First-principles data

When α-MgSO4 is calculated with r²SCAN+rVV10, the magnetic moment is 0.00 μB/atom.